DFT results

an interstitial O2 molecule in amorphous InGaZnO4 (cooled at 270 K/ps), Fermi level at the conduction band minimum, against O2 gas | HSE06 hybrid DFT (remark: a learned potential made the glass; not checked against measurements, and a related check on crystals missed; without dispersion) | standard deviation over sites beside voids of the formation energy (charge 0): 0.38 eV | standard deviation over sites beside voids of the formation energy (charge -1): 0.28 eV | standard deviation over sites beside voids of the formation energy (charge -2): 0.36 eV